DFT results

| formula | space group | theory | remark | alloy formation enthalpy from the I-4 parent compounds Li2AlBSe4 and Li2AlGaSe4 [meV per atom] |
|---|---|---|---|---|
| GaAl2Li4BSe8 | C2 | LDA | doubtful: it includes the strain energy of another functional's geometry | 7.774 |